α-cristobalite SiO2(101) with 4.9 single silanols per nm², band of the O-H stretch of weakly hydrogen-bonded OH bonded to Hf and Si (one mode per cell) at the reacting site after the step B-O-H* + Hf(NMe2)4 → B-O-Hf(NMe2)3* + HNMe2 (earlier: BCl3 binds at O-H and loses Cl as HCl, then H2O replaces the grafted group's Cl with OH, releasing HCl (twice)), 1.6 nm² cell by rev-vdW-DF2 (remark: the product may have lower forms) → mean bond distance of the stretching bonds 0.985 Å